Simulation summary

Task: estimate the DFT (PBEsol) result for adsorbed atomic F on the (111) surface of Cu (Fm-3m) (unreconstructed, with the B step (close-packed, with a triangular microfacet), on the vicinal (332) surface with terraces 11.7 Å wide, one F per 7.6 Å of step, with F in the terrace's middle, in an hcp hollow, bonded to 3 Cu of the terrace).
Answer: vertical distance above the unrelaxed terrace plane 1.42 Å and nearest F–Cu separation 2.07 Å

Task: estimate the DFT (PBEsol) result for an atomic Cl adsorbate on the (110)-oriented surface of Mo (Im-3m) (Cl adsorbed in the middle of the terrace on unreconstructed vicinal (5 4 -1), binding to 3 terrace Mo, 11.5 Å wide terraces, one Cl every 8.1 Å along the [1-11] step direction).
Answer: vertical distance above the unrelaxed terrace plane 1.82 Å and nearest Cl–Mo separation 2.47 Å